Computed values

| formula | symmetry | system | functional | remark | highest phonon wavenumber at q = 0 (without LO–TO splitting) [1/cm] |
|---|---|---|---|---|---|
| chalcopyrite copper aluminum ditelluride | - | (001)-plane biaxial strain: -2.4% | r²SCAN | without LO-TO splitting | 333 |
| intermetallic LiNbOsPb | F-43m, No. 216 | - | LDA | without LO-TO splitting | 390 |